First-principles data

compound  symmetry  case  method  volume [Å³ per atom]
monoclinic Ni3In2Te2  C2/m  +0.5% (100) biaxial strain  PET-OMAD-S (machine-learned potential)  19.1
tetragonal Mn2VGa3  P4/mmm  -  PET-OMat-S (machine-learned potential)  13.6
rhombohedral Cd6S5Te  R3  +1% [1-100] uniaxial strain  DFT-r2SCAN  27.0
tetragonal CuAlSeS  P-4  -  DFT-PBEsol  19.6